1. Ir<sub>3</sub>PaB<sub>2</sub> in P6/mmm: PBEsol, harmonic minimum PBEsol ω<sub>opt</sub> at Γ (< 0 if imaginary) 79 1/cm, GGA-PBEsol frequency of the top Gamma-point phonon excluding the LO shift 659 1/cm, min ω<sub>ph</sub>(q) over cell-doubling q (PBEsol, < 0 if imaginary) -80 1/cm, PBEsol minimum phonon frequency ω<sub>min</sub> (negative if imaginary, otherwise set to 0) -80 1/cm, maximum phonon frequency (PBEsol) 751 1/cm
2. AcTe in Fm-3m: PBEsol, harmonic minimum PBEsol ω<sub>opt</sub> at Γ (< 0 if imaginary) 137 1/cm, GGA-PBEsol frequency of the top Gamma-point phonon excluding the LO shift 137 1/cm, min ω<sub>ph</sub>(q) over cell-doubling q (PBEsol, < 0 if imaginary) 33 1/cm, PBEsol minimum phonon frequency ω<sub>min</sub> (negative if imaginary, otherwise set to 0) 0 1/cm, maximum phonon frequency (PBEsol) 137 1/cm, mean vibrational frequency calculated with the PBEsol functional 89 1/cm
3. SnPbAu in P6<sub>3</sub>mc: PBEsol, harmonic (remark: relaxed again to a c axis 7% shorter than its try's) minimum PBEsol ω<sub>opt</sub> at Γ (< 0 if imaginary) 42 1/cm, GGA-PBEsol frequency of the top Gamma-point phonon excluding the LO shift 120 1/cm, min ω<sub>ph</sub>(q) over cell-doubling q (PBEsol, < 0 if imaginary) -7 1/cm, PBEsol minimum phonon frequency ω<sub>min</sub> (negative if imaginary, otherwise set to 0) -7 1/cm, maximum phonon frequency (PBEsol) 128 1/cm
4. La2BiBr2 in R-3m: PBEsol, harmonic minimum PBEsol ω<sub>opt</sub> at Γ (< 0 if imaginary) 62 1/cm, GGA-PBEsol frequency of the top Gamma-point phonon excluding the LO shift 155 1/cm, min ω<sub>ph</sub>(q) over cell-doubling q (PBEsol, < 0 if imaginary) 8 1/cm, PBEsol minimum phonon frequency ω<sub>min</sub> (negative if imaginary, otherwise set to 0) 0 1/cm, maximum phonon frequency (PBEsol) 158 1/cm, mean vibrational frequency calculated with the PBEsol functional 92 1/cm
5. TiSiSe in P4/nmm: PBEsol, harmonic minimum PBEsol ω<sub>opt</sub> at Γ (< 0 if imaginary) 137 1/cm, GGA-PBEsol frequency of the top Gamma-point phonon excluding the LO shift 405 1/cm, min ω<sub>ph</sub>(q) over cell-doubling q (PBEsol, < 0 if imaginary) 82 1/cm, PBEsol minimum phonon frequency ω<sub>min</sub> (negative if imaginary, otherwise set to 0) 0 1/cm, maximum phonon frequency (PBEsol) 457 1/cm, mean vibrational frequency calculated with the PBEsol functional 244 1/cm
6. LiNb3O3 in Pm-3m: PBEsol, harmonic minimum PBEsol ω<sub>opt</sub> at Γ (< 0 if imaginary) 98 1/cm, GGA-PBEsol frequency of the top Gamma-point phonon excluding the LO shift 477 1/cm, min ω<sub>ph</sub>(q) over cell-doubling q (PBEsol, < 0 if imaginary) -165 1/cm, PBEsol minimum phonon frequency ω<sub>min</sub> (negative if imaginary, otherwise set to 0) -165 1/cm, maximum phonon frequency (PBEsol) 567 1/cm